DFT results

Q: What does r2SCAN+rVV10 give for Cs2CdI4 (caesium tetraiodocadmate) (#121)?
A: The calculated band gap is 3.48 eV.

Task: estimate the HSEsol result for NaLiGa2S4 (I-4).
Answer: calculated band gap 4.02 eV

Task: estimate the HSE06 result for NaClO4 (sodium perchlorate) (#216).
Answer: calculated band gap 7.18 eV

Q: What does r2SCAN+rVV10 give for zinc-blende CoO (F-43m)?
A: The calculated band gap is 0.59 eV.